First-principles data

| Crystal | Symmetry | System | Functional | Remark | Work function [eV] |
|---|---|---|---|---|---|
| AuSn2Sb | R3m | (11-20) surface, 4.1 Å film | PBEsol | - | 4.66 |
| Mn$_{3}$Ga$_{4}$(0001) | #166 | 6.5 Å film | HSE06 | doubtful | 4.78 |
| SrMgAl$_{4}$(10$\bar{1}$0) | #191 | 8.0 Å film | HSEsol | - | 4.44 |
| Ba$_{3}$Pt$_{7}$Ga$_{2}$(100) | #12 | 13.8 Å film | rev-vdW-DF2 | - | 3.60 |
| Ir$_{4}$Al | - | (100) surface slab, about 9 Å thick ({310} on the underlying cubic axes) | PBEsol+SOC | - | 4.95 |
| Ba$_{2}$Ir$_{2}$BGe$_{2}$(010) | #12 | 10.7 Å film | r2SCAN+SOC | - | 3.45 |
| RhPt$_{8}$Pd$_{2}$(001) | #12 | 17.8 Å film | PBEsol | - | 5.14 |
| ScGaAl(010) | #62 | 8.1 Å film | PBEsol | - | 4.21 |